DFT results

| Formula | Space group | Theory | Remark | Formation energy [eV per atom] |
|---|---|---|---|---|
| trigonal Pt1 Se1 Te1 | P3m1 | PET-MAD-S 1.6 (machine-learned potential) | doubtful: it relaxed to a cell whose proportions differ from the given one's by over 8% | -0.45 |
| Zr4VN4 | I4/m | rev-vdW-DF2 | doubtful: it includes the strain energy of another functional's geometry | -1.65 |
| tetragonal Co8 W1 | I4/mmm | r2SCAN+rVV10 | doubtful: it includes the strain energy of another functional's geometry | 0.12 |
| monoclinic As4 Fe1 | C2/m | DFT (r2SCAN) | doubtful: it includes the strain energy of another functional's geometry | -0.07 |